Simulation summary

monoclinic zirconium dioxide, (Sc(Zr)–Sc(Zr)) defect complex, in its lowest form at each charge / HSE06 hybrid DFT (remark: not checked against measurements) / hydrostatic strain-induced shift in formation energy for charge state q = 0 at ΔV/V = -1.5%: -13 meV / hydrostatic strain-induced shift in formation energy for charge state q = 0 at ΔV/V = +1.5%: 27 meV / strain-induced shift in formation energy under -2% in-plane biaxial strain on (001), charge state q = 0: -6 meV / strain-induced shift in formation energy under +2% in-plane biaxial strain on (001), charge state q = 0: -31 meV / change in defect formation energy at -1% strain under uniaxial stress along [100], charge state 0: 19 meV / change in defect formation energy at +1% strain under uniaxial stress along [100], charge state 0: -16 meV
w-aluminum nitride, (Ge(Al)–V(Al)) defect complex, charge +1, spin 3/2, about Cs symmetry, nucleus: Al with 4 N at 1.87 to 1.89 Å, 1.88 Å from the atom with the most spin, mean of 2 alike / PBEsol on HSE06 geometries (remark: the isotropic part lacks core polarization) / ²⁷Al Fermi contact coupling A_iso: -7.90 MHz / b(²⁷Al) = (A∥ − A_iso)/2: 0.34 MHz
solution-phase oxidation of the Ge-Ge linkage of GeH(GeH3)2-GeH3 (a molecular cluster representing germanium) by H2O2 together with NH3 in water, 3 further explicit waters, etchant at 1 mol/L, its parts already together, one-step oxidation / PBE0-D3(BJ)/SMD//B3LYP-D4 (remark: this method missed its lab check) / free energy of the pre-reaction complex with respect to the isolated reactants at 25 °C: 18.9 kJ mol⁻¹ / ΔG‡ (separated-reactant reference), 2 Ge-O bonds form while Ge-Ge and O-O break, 25 °C: 131.7 kJ mol⁻¹ / ΔGPC relative to isolated reactants (T = 25 °C): -301.5 kJ mol⁻¹
a-GaZnO (Ga:Zn = 5:1), O atom (bonded to 2 Ga and 1 Zn; 3.12 Å from the defect) at interstitial H (charge -1; as a hydroxyl; nearest metals Ga at 2.5 Å, Zn at 2.5 Å, Ga at 2.6 Å, Ga at 2.7 Å and Ga at 2.9 Å) / LAK on r2SCAN geometries (remark: such values missed their lab check; a learned potential made the glass; metals trap two of the electrons) / NQCC C_Q for ¹⁷O: 5.70 MHz
SiO2/4H-SiC stack with (0001) and (000-1) interfaces, Si atom (bonded to 3 C at 1.87 to 2.01 Å; 1.8 Å from the defect's centre; 3.5 Å into the 4H-SiC from the interface at the Si face (0001) of 4H-SiC) at a C vacancy (charge 0; 3.8 Å into the 4H-SiC from the interface at the Si face (0001) of 4H-SiC) in a stack / HSE06 hybrid DFT (remark: one small model of the interface) / net charge on Si from ground-state IAO population analysis: 0.79 e
indium(III) antimonide (InSb) (F-43m, #216), in shear on (111) along [-1-12], other stresses relaxed / r2SCAN meta-GGA / shear force per unit deformed area at 21% shear strain: 4.11 GPa / shear force per unit deformed area at 24.5% shear strain: 4.59 GPa / shear force per unit deformed area at 28% shear strain: 4.81 GPa / shear force per unit deformed area at 31.5% shear strain: 4.78 GPa / shear force per unit deformed area at 35% shear strain: 4.24 GPa
free-standing (010) slab of polar orthorhombic (Pca21) HfO2 with 6 cation layers, polar axis c, 2×1 cell, bare, doped with 2 La for Hf and 1 O vacancy per 53 Å² cell, dopants in the second cation layer at the face with the higher vacuum level before doping / PBEsol on r2SCAN+rVV10 geometries (remark: the same calculation in r2SCAN+rVV10 missed its lab check; includes the doped film's leaving its phase with the dopants in the middle) / E_seg vs. slab center (negative favors segregation): -0.084 eV per La
bare monoclinic HfO2(-111), C atom (in C4H12HfN2; bonded to 3 H and N; one of 4 alike) of the adsorbed product of the step Hf(NMe2)3* → Hf(NMe2)2* + NMe2* (earlier: Hf(NMe2)4 dissociates at its bond to NMe2), coverage 0.76 per nm² / PBEsol ΔSCF on r2SCAN+rVV10 geometries (remark: not checked against measurements; the product may have lower forms) / core-level shift of C 1s, referenced to C bonded to 3 H and N in isolated Hf(NMe2)4, mean of 8 such atoms: -0.62 eV